## cubic PdS<sub>2</sub>
WC results
electronic density of states near the Fermi level (within about 0.4 eV): 0.557 states/eV per atom

## Hg<sub>2</sub>PI (R3m)
TPSS results
electronic density of states near the Fermi level (within about 0.4 eV): 0.066 states/eV per atom

## Y<sub>2</sub>Ru<sub>3</sub>Ni (R-3m), neutral hydrogen interstitial, 24-atom cell
GGA-PBEsol results
electronic density of states near the Fermi level (within about 0.4 eV): 0.851 states/eV per atom

## CSi<sub>7</sub> (Amm2), neutral silicon vacancy (site 2 of 5), 32-atom cell
DFT-LDA results
electronic density of states near the Fermi level (within about 0.4 eV): 0.173 states/eV per atom